Computed values

Pt3Al on amorphous Al2O3 was studied in DFT-r2SCAN (remark: a learned potential made the glass; this method failed a lab check: effective work function on HfO₂), where its effective work function equals 4.995 eV. a largely disordered Be3Ir/amorphous HfO2 gate stack, interfacial oxygen 7 nm⁻² was studied in DFT-r2SCAN (remark: a learned potential made the glass; this method failed its lab check), where its effective work function equals 3.659 eV. crystalline Hf3Ta on amorphous HfO2 with 4.5 O/nm² between them was studied in DFT-r2SCAN (remark: a learned potential made the glass; this method failed its lab check), where its effective work function equals 3.589 eV. a crystalline ZrN/amorphous ZrO2 gate stack, interfacial oxygen 2 nm⁻² was studied in DFT-r2SCAN (remark: a learned potential made the glass; this method failed its lab check), where its effective work function equals 3.595 eV. Within DFT-r2SCAN, an IrSc/amorphous Al2O3 gate stack (remark: a learned potential made the glass; this method failed a lab check: effective work function on HfO₂) is found to have an effective work function of 3.614 eV. a crystalline HfAlN2/amorphous HfO2 gate stack was studied in DFT-r2SCAN (remark: a learned potential made the glass; this method failed its lab check), where its effective work function equals 3.537 eV. Within DFT-r2SCAN, crystalline Zn on amorphous Al2O3 (remark: a learned potential made the glass; this method failed its lab check) is found to have an effective work function of 4.292 eV. Within DFT-r2SCAN, a Pt3Nb/amorphous HfO2 gate stack (remark: a learned potential made the glass; this method failed a lab check: effective work function on HfO₂) is found to have an effective work function of 4.563 eV. CoRh on amorphous HfO2 was studied in DFT-r2SCAN (remark: a learned potential made the glass; this method failed a lab check: effective work function on HfO₂), where its effective work function equals 4.617 eV. Within DFT-r2SCAN, crystalline Ta3Rh on amorphous ZrO2 with 2 O/nm² between them (remark: a learned potential made the glass; this method failed its lab check) is found to have an effective work function of 3.829 eV. a largely disordered CaRu/amorphous ZrO2 gate stack, interfacial oxygen 2 nm⁻² was studied in DFT-r2SCAN (remark: a learned potential made the glass; this method failed its lab check), where its effective work function equals 3.354 eV. Within DFT-r2SCAN, a crystalline HfAlN2/amorphous HfO2 gate stack, interfacial oxygen 2 nm⁻² (remark: a learned potential made the glass; this method failed its lab check) is found to have an effective work function of 3.444 eV. a crystalline V3Ta/amorphous Al2O3 gate stack, interfacial oxygen 7 nm⁻² was studied in DFT-r2SCAN (remark: a learned potential made the glass; this method failed its lab check), where its effective work function equals 4.223 eV. Within DFT-r2SCAN, a crystalline V3ScN4/amorphous HfO2 gate stack, interfacial oxygen 7 nm⁻² (remark: a learned potential made the glass; this method failed its lab check) is found to have an effective work function of 3.874 eV. Within DFT-r2SCAN, a MnNi/amorphous Al2O3 gate stack (remark: a learned potential made the glass; this method failed a lab check: effective work function on HfO₂) is found to have an effective work function of 4.545 eV. Ba3Ru on amorphous SiO2 was studied in DFT-r2SCAN (remark: a learned potential made the glass), where its effective work function equals 2.758 eV and its work function of the parted electrode equals 2.239 eV.